Simulation summary

## CsNi2Se2 in I4/mmm
PBE results
net spin moment: 0.00 μB/atom

## GaAl2RhO6 in R-3
r2SCAN results
net spin moment: 0.00 μB/atom